We ran r²SCAN on Sr10MnRu4O20 (I4/m) (remark: the magnetic order is undecided) and found that its net moment is 0.4 μB per atom.